First-principles data

At the r²SCAN level, Au$_5$La (F$\bar{4}$3m, No. 216) shows a density ρ of 15.26 g/cc, a cohesive energy of 4.04 eV per atom and a DOS(E$_F$) of 0.51 per eV per atom.
At the rev-vdW-DF2 level, InOCl (Pmmn) shows a density ρ of 4.64 g/cc and a ΔE vs. competing phases of -5 meV/atom. As measured, it has a density of 4.64 g/cm³.